Computed values

crystal	symmetry	method	net magnetic moment [μB/atom]
HfV3O8	Pmmm, orthorhombic	r2SCAN	0.25